Simulation summary

Calculations on Tl2SnAs2O6 (R-3m) with r²SCAN+rVV10 yield a formation enthalpy of -1.39 eV/atom.
With r²SCAN+rVV10, we obtain for K8Pb3MgCl16 (C2/m, #12) a K_0 of 22 GPa.
Calculations on Na5Hf2F13 (C2/m, #12) with r2SCAN yield an ε_elec from r2SCAN of 2.02.
Calculations on lead(II) oxide (PbO) (Cmcm, #63) with the RPA on parting layers (on PBEsol's orbitals, with r²SCAN+rVV10's spacing and relaxation) yield an E_exf (RPA) of 20.6 meV/Å^2.
With r2SCAN, we obtain for a neutral V_{Co} center in Heusler ScCo2Ga (cobalt chemical potential at its upper limit) an energy of formation of 0.38 eV.
Calculations on a neutral Cu vacancy in Cu2Au5Al (Pbam) with r2SCAN yield a M_tot(with vacancy) − M_tot(pristine) of 0.00 μB.
With band alignment (HSE06, as a correction to r²SCAN), we obtain for a (121)-oriented surface of neodymium chromite (NdCrO3) (Pnma, #62) (remark: 4f levels left out) a HSE06 CBO vs. InP of 2.10 eV, a HSE06 valence band offset (hole barrier) from InP of 0.95 eV and a HSE06 limiting barrier height from InP at the most stable surface of 0.95 eV.
With HSE06, we obtain for Na4SnSe4 (P-421c, #114) a calculated direct gap E_g^dir of 2.46 eV and a calculated SOC-corrected band gap of 2.42 eV. Measurements on Na4SnSe4 (tetragonal) find a band gap of 2.17 eV (single crystal).